When La<sub>2</sub>Sc<sub>2</sub>N<sub>2</sub>O<sub>3</sub> [Cm] is calculated with DFT-HSE06, the average distance from La to its 3 nearest neighbors is 2.346 angstrom and the average distance from Sc to its 3 nearest neighbors is 2.126 angstrom.